| Compound | Case | Theory | Remark | E_subst for Sb replacing Si, with μ(Sb) = E(SbH3, gas) − (3/2)E(H2, gas) and μ(Si) = E(solid Si) per atom [eV] |
|---|---|---|---|---|
| Sb in place of one Si atom 4.6 Å below the Si/Ti-terminated C54-TiSi2(131) surface | axes a < b < c | RPBE on rescaled rev-vdW-DF2 geometries | the same calculation in rev-vdW-DF2 missed its lab check on pure metals | 0.12 |